Simulation summary

| Formula | Space group | System | Functional | Result |
|---|---|---|---|---|
| thulium platinum silicide (TmPt2Si2) | #139 | - | DFT (r2SCAN) | Tm 5d projected DOS at the Fermi level (states/eV per Tm atom) 0.62; Pt 5d projected DOS at the Fermi level (states/eV per Pt atom) 0.50; Si 3p projected DOS at the Fermi level (states/eV per Si atom) 0.34 |
| ordered PdTe1.5Se0.5 | #12 | - | r2SCAN+rVV10 | C_abs/V of a small sphere in water (400–700 nm) 17 μm²/μm³; C_abs/V of a small sphere in water (700–1350 nm) 4.6 μm²/μm³ |
| intermetallic HfRhGa | #189 | - | DFT (r2SCAN) | C_abs/V of a small sphere in water (400–700 nm) 9.1 μm²/μm³; C_abs/V of a small sphere in water (700–1350 nm) 6.2 μm²/μm³ |
| Ni2ZnGe | P4/mmm | - | DFT (r2SCAN) | E_f -0.20 eV/atom |
| intermetallic MoMn4Ru | #216 | - | DFT (r2SCAN) | logarithmic volume derivative of the magnetic moment 2.18; bulk modulus B 105 GPa |
| Hg(AsF6)F | P21/c | - | r2SCAN+rVV10 | calculated SOC-corrected minimum direct gap 3.10 eV |
| intermetallic Ba4Ga3Sn | #25 | - | DFT (r2SCAN) | Ba 5d projected DOS at the Fermi level (states/eV per Ba atom) 0.58; Ga 4s projected DOS at the Fermi level (states/eV per Ga atom) 0.019; Ga 4p projected DOS at the Fermi level (states/eV per Ga atom) 0.66; Sn 5s projected DOS at the Fermi level (states/eV per Sn atom) 0.007; Sn 5p projected DOS at the Fermi level (states/eV per Sn atom) 0.20 |
| yttrium ruthenium boride (YRu2B2) | #139 | ruthenium-99 Mössbauer spectra | DFT (r2SCAN) | Ru Mössbauer shift δ (w.r.t. Ru metal) -0.09 mm/s; quadrupole coupling eQV_zz at the Ru site 1.19 mm/s; electric field gradient (EFG) V_zz at ruthenium nuclei 15.3 ×10²¹ V/m²; (V_xx − V_yy)/V_zz at the Ru site 0.00 |
| intermetallic IrPt5Zn6 | #10 | - | DFT (r2SCAN) | L* value 80; CIE a* 0.00; colour coordinate b* 5; CIELAB chroma C* 5 |
| barium copper neptunium selenide (Ba2Cu2NpSe5) | #12 | - | r2SCAN+rVV10 | electron DOS effective mass 4.4 mₑ; N_c at room temperature 2.3e+20 cm⁻³; splitting between the lowest CB and the next like-spin CB 0.03 eV; hole effective mass m_p* 1.3 mₑ; m*_DOS,h 1.9 mₑ; effective valence band density of states (300 K) 6.5e+19 cm⁻³ |
| 2H-VTe2 | - | - | r2SCAN+rVV10 | C_abs/V of a small sphere in water (400–700 nm) 9.8 μm²/μm³; C_abs/V of a small sphere in water (700–1350 nm) 4.7 μm²/μm³ |
| hafnium copper germanide (Hf3Cu4Ge2) | #189 | - | DFT (r2SCAN) | average Bader volume of Hf 14.3 Å3; average Bader volume of Cu 14.1 Å3; average Bader volume of Ge 19.7 Å3 |